Simulation summary

compound	case	theory	remark	result
AbC CbA-derived ZrSSe/SnSe₂ bilayer with the upper ZrSSe layer translated by 7/12 of the long diagonal, S-Zr-Se from the bottom	strain-matched to a common lattice, stacking letters run upward with anion sites capitalized, AbC AcB falls at 1/3	r2SCAN+rVV10	not checked against measurements	energy referenced to the AbC AcB stacking order -1.55 meV per unit cell; interlayer spacing d (between the facing atomic planes) 3.148 Å; potential step (top vacuum minus bottom vacuum) -122.4 mV
antiparallel bilayer of MgCl2 on PtS2 with its upper layer shifted 7/12 of the cell's long diagonal from AbC CbA stacking	strain-matched to a common lattice, stacking letters run upward with anion sites capitalized, AbC AcB falls at 1/3	r2SCAN+rVV10	not checked against measurements	energy referenced to the AbC AcB stacking order 6.37 meV per unit cell; interlayer spacing d (between the facing atomic planes) 3.191 Å; potential step (top vacuum minus bottom vacuum) 134.1 mV
PtSSe/PtS₂ van der Waals bilayer midway between AbC AcB and AbC BaC stacking, upper PtSSe layer with S facing PtS₂, Se facing vacuum and Pt in between	stacking notation starts at the bottom, capitals mark anions, common in-plane lattice imposed on the layers	r2SCAN+rVV10	not checked against measurements	energy referenced to the AbC AcB stacking order 25.10 meV per unit cell; interlayer spacing d (between the facing atomic planes) 3.014 Å; potential step (top vacuum minus bottom vacuum) 709.8 mV
bilayer of BiTeBr (Br-Bi-Te from the bottom) on BiTeBr (Te-Bi-Br from the bottom) in AbC CbA stacking	stacking notation starts at the bottom, capitals mark anions	r2SCAN+rVV10	not checked against measurements	energy referenced to the AbC AcB stacking order 76.88 meV per unit cell; interlayer spacing d (between the facing atomic planes) 3.774 Å